{"compound": "trigonal Zr2O (zirconium oxide)", "space_group": "#164", "system": "(0001) face", "method": "r2SCAN", "WF [eV]": 4.01}
{"compound": "Zn3MnFe8O16", "space_group": "R3m", "method": "r2SCAN+U", "E_f [eV/atom]": -1.74}
{"compound": "rhombohedral BaCu4As2 (barium copper arsenide)", "space_group": "#166", "system": "(10-17) face", "method": "r2SCAN+rVV10", "specific surface energy [J m-2]": 0.96}
{"compound": "Ti2GaGe3", "space_group": "Amm2", "method": "r2SCAN with the coupling to phonons", "Sommerfeld coefficient γ (r2SCAN, SOC-corrected where applicable) [mJ/(mol K²)]": 5.44}
{"compound": "orthorhombic Ta2Ge (tantalum germanide)", "space_group": "#62", "method": "the Boltzmann equation for a metal (r2SCAN, scaled by Ziman's formula, with PBEsol's spin-orbit correction)", "phonon contribution to the resistivity at 77 K from Ziman's formula with the r2SCAN functional and any spin-orbit coupling (SOC) correction [uOhm cm]": 8.63}
{"compound": "arsenopyrite-type RuAsS", "method": "HSE06+D3", "magnetic moment [μ_B/atom]": 0.00}
{"compound": "rhombohedral ZnAlAsS", "space_group": "#160", "system": "(11-20) face", "method": "r2SCAN", "specific surface energy [J m-2]": 0.66}
{"compound": "tetragonal ordered Cd0.5Zn0.5S", "space_group": "#115", "method": "HSE06", "computed band gap [eV]": 2.52}